rVV10 gives ScGeTe$_3$ (P-31m) a B$_0$ of 28 GPa.

PET-OMAD-S+D3(BJ) (machine-learned potential) predicts that SnHgAg$_2$Se$_2$S$_2$ (C2) has a B$_0$ of 55 GPa.

r2SCAN predicts that Sc$_3$BSn (Pm-3m) has a B$_0$ of 88 GPa.

PBEsol predicts that In$_2$ZnSc (P4/mmm) has a B$_0$ of 76 GPa.

PBEsol predicts that Ti2GaP (Cmcm) has a B$_0$ of 133 GPa.

PBEsol predicts that Pt3Cd2Cu (P-3m1) has a B$_0$ of 185 GPa.

MACE-MPA-0 (machine-learned potential) gives Pt2Cu3Ni3 (Fmmm) a B$_0$ of 175 GPa.

PBEsol predicts that Ga$_4$V$_2$Ca (I4/mmm) has a B$_0$ of 112 GPa.

PBEsol predicts that MoV2N (P4/nmm) has a B$_0$ of 271 GPa.

PBEsol gives Sc$_4$Te$_5$Se (C2) a B$_0$ of 55 GPa.

PBEsol gives ScCsSeTe (R3m) a B$_0$ of 36 GPa.

PET-OMat-S (machine-learned potential) gives CaLi$_2$Se$_2$ (P-3m1) a B$_0$ of 40 GPa.

PBEsol predicts that Ir$_2$YGeP (I4mm) has a B$_0$ of 185 GPa.

PET-MAD-S 1.6 (machine-learned potential) gives PbBi$_3$Zr$_4$La$_4$ (I4mm) a B$_0$ of 59 GPa.

PET-OMat-S (machine-learned potential) predicts that Rh$_{10}$RuFe (C2/m) (remark: not the ground state) has a B$_0$ of 208 GPa.

PBEsol gives Ga$_2$Ag$_2$Ba (I4/mmm) a B$_0$ of 60 GPa.